Simulation summary

r²SCAN+rVV10 predicts that a substrate-free film of 8 cation planes cut parallel to (100) from a halite-type ZnO crystal (Fm-3m) (2×2 in-plane cell, uptake of 2 HF per face per 36 Å²) (remark: not checked against measurements; sensitive to the arrangement of H; the k-mesh can miss a band edge) has a depth of the bulk conduction band minimum below the mean vacuum level of the two faces of 2.74 eV.